Crystal & Space group & Functional & Result \\
\hline
PdAgAl$_4$ & #123 & r²SCAN & lowest plasma energy ħω_p over all polarisations 7.77 eV; flat-surface solar absorptance 23 %; plasmonic FOM (−Re ε/Im ε) at 633 nm 3.09; reflectance at 633 nm 83 %; light transmittance τ$_v$ of a layer of thickness 10 nm under daylight illumination 63 % \\
RaThN$_2$ & #194 & r²SCAN & shear modulus 49 GPa; E 128 GPa \\